Simulation summary

r2SCAN run on Ca3La2Ag3NbF18 [Pm] finished: volume per atom = 13.3 Å³/atom
r2SCAN run on Ca2Ag3 [Cmce] finished: volume per atom = 24.5 Å³/atom